Calculated properties

Within r²SCAN, a neutral Si vacancy defect (v_Si) (next to 3 Ge, 3 Mo, 2 Si and 2 Ta) in TaMo3Ge4Si4 in Pm (24-atom cell) is found to have an avg. 1NN radial relaxation around the defect (+ outward, − inward) of 0.014 Å and a maximum atomic displacement in the host lattice of 0.072 Å.
Within HSE, a neutral O vacancy defect (v_O) in Na2TlNbO4 in I-42m (32-atom cell) (remark: doubtful) is found to have a theoretical widest DOS gap near the Fermi level E_F of 2.163 eV.
Pt3Ni5GeSi3 in Pm was studied in PBEsol+U, where its mean density of states in a window of roughly ±0.4 eV centred on E_F equals 0.218 states/eV per atom.
Be4SeO7 in R3 was studied in DD-r2SCANH, where its theoretical VBM–CBM gap equals 5.5 eV.
Within GGA-PBEsol, an Ag atom occupying a Na lattice site (Ag_Na) in KNaSmTaO5 in P4/nmm (1 in 4) is found to have a cell parameter a of 5.668 Å, a unit cell dimension c of 8.263 Å, an average nearest-neighbor distance at the 5-coordinate dopant site of 2.302 Å and a ΔV_atom/V_atom of 0.682 %.
Within GGA-PBEsol, a slab model of the (110) surface of PdSn (about 10 Å thick, with Si for the outermost Sn) is found to have a work function of 4.5 eV.
Sc3AsS2 in P-3m1 was studied in PET-MAD-S 1.6 (machine-learned potential), where its mean atomic volume equals 19 Å3/atom.
The (100) surface of BaCdAsF in P4/nmm (8.8 Å film) was studied in WC, where its electron affinity equals 2.2 eV.
A Cu atom occupying a Mg lattice site (Cu_Mg) in MgZr2N3 in Pnma (1 in 8) was studied in PET-OMat-S (machine-learned potential), where its substitution energy E_sub equals 2.9 eV.
Within r²SCAN, Ag4TeSe5 in I4/m is found to have a mean density of states in a window of roughly ±0.4 eV centred on E_F of 0.482 states/eV per atom.
The (110) surface plane of FePt4Pd in P4/mmm (3.9 Å film) was studied in GGA-PBEsol, where its mean density of states in a window of roughly ±0.2 eV centred on E_F equals 1.589 states/eV per atom, its spin polarisation of the electronic states near the Fermi level equals -4.85 % and its largest atomic spin magnetic moment equals 3.196 Bohr magnetons.
Within r²SCAN, the (101) surface plane of HfTi2Al4 in I4/mmm (12.4 Å film) is found to have an average nearest-neighbor distance ⟨d_NN⟩ of 2.650 Å, an extent of the slab's atomic coordinates along the surface normal of 10.74 Å and a min. internuclear distance of 2.585 Å.
Within vdW-DF-C09, the (001) surface plane of MnPd4 in I4/m (3.9 Å film) (remark: not the ground state; doubtful: it includes the strain energy of another functional's geometry) is found to have a surface formation energy of 2.1 J/m².
TiNb2Co4Ag in C2/m was studied in GGA-PBEsol, where its magnetic moment per atom equals 0.3 μB per atom.
BaSr in Fd-3m was studied in r²SCAN, where its cell parameter a equals 9.871 Å, its ρ equals 3.107 g/cc, its average nearest-neighbor distance ⟨d_NN⟩ equals 4.274 Å and its min. internuclear distance equals 4.274 Å.
Within MACE-MPA-0 (machine-learned potential), Ta2MoSi2 in P4/mbm is found to have an E_form of -0.5 eV/atom.